formula & space group & case & method & E$_{strain}$ [meV per atom] & average in-plane normal stress (+ tensile, − compressive) [GPa] \\
\hline
gamma-GeTe & Pnma & +2% biaxial strain in the (001) plane & r2SCAN+rVV10 & 4.110 & 1.271 \\
ordered AlP$_{0.25}$As$_{0.75}$ & Cm, No. 8 & -2.25% biaxial strain parallel to (001) & MACE-MPA-0+D3(BJ) (machine-learned potential) & 8.515 & -2.758 \\